According to r2SCAN, InGe₂TaO₈ (space group I4̄m2) has a compression modulus of 222 GPa.
According to r2SCAN, La2ScTiS6 (space group P21/c) has a compression modulus of 81 GPa.
According to r2SCAN, iron aluminum germanide (Fe₄AlGe) (space group Pmc2₁) has a compression modulus of 150 GPa.
According to r2SCAN, RhSi₄As₄ (space group P1) has a compression modulus of 91 GPa.
According to r2SCAN, Mg₃RhCu₂ intermetallic (space group P3̄m1) has a compression modulus of 92 GPa.
At the r²SCAN+rVV10 level, BiInS2 (space group P21/m) shows a compression modulus of 48 GPa.
At the r2SCAN level, gallium aluminum nitride (GaAl₃N₄) (space group P4̄3m) shows a compression modulus of 207 GPa.
According to r2SCAN, lanthanum platinum gold boride (LaPt₃AuB) (space group P6/mmm) has a compression modulus of 170 GPa.
According to r2SCAN, Mg₃AgAu₂ intermetallic (space group P4/mmm) has a compression modulus of 84 GPa.
According to r2SCAN, tungsten boride (W₄B₃) (space group C2/m) has a compression modulus of 331 GPa.
According to r2SCAN, La2RuIn8 (space group P4/mmm) has a compression modulus of 66 GPa.
At the r2SCAN level, YHfCu intermetallic (space group Cmcm) shows a compression modulus of 84 GPa.
According to r2SCAN, Ca2NiN2 (space group I4/mmm) has a compression modulus of 93 GPa.
According to r2SCAN, V₄Al₂₃ intermetallic (space group P6₃/mmc) has a compression modulus of 108 GPa.
According to r2SCAN, Mn8Ge2B3 (space group Pmmn) has a compression modulus of 124 GPa.
At the r2SCAN level, ZrFeGa₅ intermetallic (space group P4/mmm) shows a compression modulus of 106 GPa.
According to r2SCAN, aluminate sodalite Ca₄Al₆O₁₂S has a compression modulus of 95 GPa.
At the r²SCAN+rVV10 level, Rb₂Ba₆Sb₅HO (space group I4/mcm) shows a compression modulus of 28 GPa.
At the r2SCAN level, Ti₃Mn intermetallic (space group Immm) shows a compression modulus of 144 GPa.
According to r²SCAN+rVV10, C₂₈H₂₂N₄O₂ (space group P1̄) has a compression modulus of 13 GPa.
At the r2SCAN level, PdAl₂ intermetallic (space group Pnma) shows a compression modulus of 126 GPa.
According to r2SCAN, YAlTeO₆ (space group P3̄1c) has a compression modulus of 166 GPa.
According to r2SCAN, barium magnesium fluoride (Ba₂Mg₃F₁₀) (space group C2/m) has a compression modulus of 77 GPa.
At the r2SCAN level, hafnium nickel iridium boride (Hf₂Ni₂Ir₄B) (space group I4/mmm) shows a compression modulus of 261 GPa.
At the r2SCAN level, Ca₅Ga₂Al intermetallic (space group I4/mcm) shows a compression modulus of 33 GPa.
According to r2SCAN, full-Heusler Ru₂VGe has a compression modulus of 258 GPa.
At the r2SCAN level, CaNbPd6 (space group P4/mmm) shows a compression modulus of 147 GPa.
At the r2SCAN level, niobium silicide (Nb₅Si₃) (space group I4/mcm) shows a compression modulus of 205 GPa.
According to r2SCAN, vanadium phosphide (V₂P) (space group P6̄2m) has a compression modulus of 221 GPa.
According to r2SCAN, NbPd₄Pt intermetallic (space group Cmmm) has a compression modulus of 206 GPa.
At the r2SCAN level, cesium carbide (CsC₈) (space group P6₂22) shows a compression modulus of 104 GPa.
According to r2SCAN, Pt5AgZn6 (space group Cmmm) has a compression modulus of 179 GPa.